* Ga6N2PAs3 in P1, neutral O interstitial, 24-atom cell: BEEF-vdW N(E) within ~0.4 eV of E_F 0.067 states/eV per atom
* L12 TaRh3 in Pm-3m, Re substituting for Ta, 1 in 8: HSE06 N(E) within ~0.4 eV of E_F 0.409 states/eV per atom